Calculated properties

According to PBEsol, Ti4WCu3 in P4/mmm has a density of states within about 0.2 eV of the Fermi level of 1.006 states/eV per atom, a spin polarisation near the Fermi level of 0.16 %, a shear modulus (Hill average) of 53.14 GPa, a Young's modulus (Hill average) of 142.8 GPa, an elastic constant C11 of 208.5 GPa and an elastic constant C12 of 142.5 GPa.

According to TM, ordered Zr0.25Ti0.75Ag in P4mm has a density of states within about 0.2 eV of the Fermi level of 0.615 states/eV per atom.

According to PBEsol, Ta3VMo2 intermetallic in P4/mmm has a density of states within about 0.2 eV of the Fermi level of 1.039 states/eV per atom, a shear modulus (Hill average) of 67.86 GPa, a Young's modulus (Hill average) of 185.2 GPa, an elastic constant C11 of 362.0 GPa, an elastic constant C12 of 148.2 GPa and an elastic constant C13 of 170.8 GPa.

At the PBEsol level, Al4N2PSb in Cm shows a density of states within about 0.2 eV of the Fermi level of 0.259 states/eV per atom.

According to HSE06+D3(BJ), the bismuth telluride Bi2Te5 in C2/m has a density of states within about 0.2 eV of the Fermi level of 0.060 states/eV per atom.

At the PBEsol level, Sc2SbSe in R3m shows a density of states within about 0.2 eV of the Fermi level of 0.643 states/eV per atom, a mean Fermi velocity of 2.964 10⁵ m/s, a shear modulus (Hill average) of 40.71 GPa, a Young's modulus (Hill average) of 103.6 GPa, an elastic constant C11 of 116.9 GPa and an elastic constant C12 of 43.24 GPa.

According to PBEsol+SOC, Mg2Pd3Sn intermetallic in P-3m1 has a density of states within about 0.2 eV of the Fermi level of 0.350 states/eV per atom.

According to HISS, NiAg7 intermetallic in Fm-3m (remark: doubtful: a missing or small moment may come from starting with too little spin, or none) has a density of states within about 0.2 eV of the Fermi level of 0.231 states/eV per atom.

According to vdW-DF3-opt1, hexagonal close-packed aluminum (+0.8% uniaxial deformation along [0001]) has a density of states within about 0.2 eV of the Fermi level of 0.413 states/eV per atom, a mean Fermi velocity of 15.40 10⁵ m/s, an energy relative to the unstrained cell of 0.467 meV/atom and a uniaxial stress, positive in tension of 0.668 GPa.

At the BEEF-vdW level, the tantalum molybdenum carbide TaMoC2 in R3m shows a density of states within about 0.2 eV of the Fermi level of 0.394 states/eV per atom and a mean Fermi velocity of 4.882 10⁵ m/s.

According to HISS, TaRuCoMg intermetallic in F-43m (in the unit cell of TaRuCoZn) has a density of states within about 0.2 eV of the Fermi level of 0.123 states/eV per atom and a largest spin moment on one atom of 1.291 μB.

At the HSE06 level, the lutetium gold oxide Lu2AuO2 in I4/mmm shows a density of states within about 0.2 eV of the Fermi level of 0.133 states/eV per atom.

At the WC level, CdSe in Fm-3m (-1% biaxial strain in the (001) plane) shows a density of states within about 0.2 eV of the Fermi level of 0.311 states/eV per atom and a mean Fermi velocity of 4.126 10⁵ m/s.

At the PBEsol+SOC level, La2AsTe in R3m shows a density of states within about 0.2 eV of the Fermi level of 0.682 states/eV per atom and a mean Fermi velocity of 2.993 10⁵ m/s.

At the HSE06 level, ScAgSiSn in Pmmm shows a density of states within about 0.2 eV of the Fermi level of 0.387 states/eV per atom, a mean Fermi velocity of 7.310 10⁵ m/s, a shear modulus (Hill average) of 29.61 GPa, a Young's modulus (Hill average) of 79.65 GPa, a Poisson's ratio (Hill average) of 0.345 and a longitudinal speed of sound in a polycrystal of 4.396 km/s.

According to r2SCAN+SOC, BaPdZn2In in Imm2 (at 2 GPa) has a density of states within about 0.2 eV of the Fermi level of 0.497 states/eV per atom.